Calculated properties

PBEsol+DMFT run on TaTiCrRu [P4mm] finished: computed band gap = 0.00 eV
PBEsol+DMFT run on AlFeCuMo [P4mm, No. 99] finished: computed band gap = 0.00 eV